Computed values

At the rev-vdW-DF2//r²SCAN+rVV10 level, the reaction MnBr* + Cl* + HBr(g) → MnBr2* + HCl(g) at a top Mn atom (originally bonded to 5 Cl) on MnCl2(10-14) (1.58 nm² cell) (remark: not checked against measurements) shows a reaction energy of ligand uptake of -0.09 eV. According to r²SCAN+rVV10, the reaction Pd(NMe2)* + Cl* + HNMe2(g) → Pd(NMe2)2* + HCl(g) at a top Pd atom (originally bonded to 4 Cl) on (110) facet of α-PdCl$_2$ (surface area of 1.55 nm² per cell) (remark: not checked against measurements) has a reaction energy of ligand uptake of 0.24 eV. According to rev-vdW-DF2//r²SCAN+rVV10, the reaction Al(CH3)* + F* + CH4(g) → Al(CH3)2* + HF(g) at a top Al atom (originally bonded to 6 F) on α-AlF3(01-12) at its sixfold site (1.92 nm² cell) (remark: not checked against measurements) has a reaction energy of ligand uptake of 2.94 eV. At the rev-vdW-DF2//r²SCAN+rVV10 level, the reaction Zr(tfac)3* + F* + Htfac(g) → Zr(tfac)4* + HF(g) (tfac = trifluoroacetylacetonate) at a top Zr atom (originally bonded to 6 F) on (100) crystal plane of beta-phase ZrF$_4$, as a surface (surface area of 1.54 nm² per cell) (remark: not checked against measurements; a state may be metastable; crowded by its periodic images) shows a reaction energy of ligand uptake of 0.76 eV. At the rev-vdW-DF2//r²SCAN+rVV10 level, the reaction Zr* + F* + Zn(C2H5)2(g) → Zr(C2H5)* + ZnF(C2H5)(g) at a top Zr atom (originally bonded to 6 F; already out on the surface, 6.4 Å from its lattice site) on F-covered monoclinic ZrO$_2$($\bar{1}$11), 18.0 F atoms/nm² (rebuilt surface structure, A$_{cell}$ = 1.33 nm²) (remark: not checked against measurements; includes a rearrangement of the surface; the surface has many rebuilt forms, and lower ones may exist; the surface is metastable, as it has a lower form) shows a reaction energy of ligand uptake of 1.41 eV. According to ωB97M-V//r²SCAN+rVV10, the reaction Y(CH3)2* + F* + CH4(g) → Y(CH3)3* + HF(g) at the added Y atom (originally bonded to 6 F) on YF$_3$(010) slab with one more YF$_3$ unit (surface area of 1.66 nm² per cell) (remark: not checked against measurements) has a reaction energy of ligand uptake of 3.21 eV. According to ωB97M-V//r²SCAN+rVV10, the reaction Ga* + Cl* + CH3COOH(g) → Ga(CH3COO)* + HCl(g) at a top Ga atom (originally bonded to 3 N and 2 Cl) on GaN(0001) with 75 % Cl coverage relative to top-layer Ga (surface area of 1.05 nm² per cell) (remark: not checked against measurements; the polar slab has an unscreened field) has a reaction energy of ligand uptake of -0.94 eV. At the rev-vdW-DF2//r²SCAN+rVV10 level, the reaction ZrH* + F* + SiH4(g) → ZrH2* + SiH3F(g) at a top Zr atom (originally bonded to 6 F) on amorphous ZrF$_4$ (surface area of 1.39 nm² per cell) (remark: not checked against measurements; one site of one small amorphous model) shows a reaction energy of ligand uptake of 1.01 eV. At the rev-vdW-DF2//r²SCAN+rVV10 level, the reaction Mg(OH)* + Cl* + H2O(g) → Mg(OH)2* + HCl(g) at a top Mg atom (originally bonded to 5 Cl) on (10$\bar{1}$4) MgCl$_2$ surface (surface area of 1.56 nm² per cell) (remark: not checked against measurements) shows a reaction energy of ligand uptake of 0.13 eV. At the RPBE//r²SCAN+rVV10 level, the reaction Cu* + CH3CN(g) → Cu(CH3CN)* at a top Cu atom (originally bonded to 3 Cl) on CuCl(110) (1.60 nm² cell) (remark: not checked against measurements; the whole slab distorted, so it may not be the real surface) shows a reaction energy of ligand uptake of -0.31 eV.